Calculated properties

With HSE06 with spin–orbit coupling, we obtain for mobile holes (h⁺) in Ag3Ga(PO4)2 (C2/m, #12) a S (900 K, doping 1e+18 cm⁻³) of 804 μV K⁻¹, a S (900 K, doping 1e+19 cm⁻³) of 606 μV K⁻¹, a S (900 K, doping 1e+20 cm⁻³) of 407 μV K⁻¹ and a S (900 K, doping 1e+21 cm⁻³) of 204 μV K⁻¹.